Calculated properties

## α-Al2O3 (space group R-3c), Fe on Al's site, charge -1, spin 2, about C1 symmetry, nucleus: Al with 6 O at 1.82 to 1.99 Å, 3.16 Å from the atom with the most spin
hybrid DFT (HSE06) results
remark: the isotropic part lacks core polarization
principal ²⁷Al hyperfine coupling of smallest magnitude: 0.81 MHz
²⁷Al principal hyperfine constant Aii (middle in magnitude): 1.00 MHz
largest-magnitude principal value of the ²⁷Al hyperfine tensor: 2.87 MHz

## aluminum nitride, complex formed by an Al vacancy defect and an O-for-N substitution (VAl–ON), charge 0, spin 1, about Cs symmetry, nucleus: Al with 4 N at 1.87 to 1.89 Å, 1.87 Å from the atom with the most spin, mean of 2 alike, the lower in isotropic coupling's size of 2 such
hybrid DFT (HSE06) results
remark: the isotropic part lacks core polarization
principal ²⁷Al hyperfine coupling of smallest magnitude: -12.5 MHz
²⁷Al principal hyperfine constant Aii (middle in magnitude): -13.8 MHz
largest-magnitude principal value of the ²⁷Al hyperfine tensor: -14.0 MHz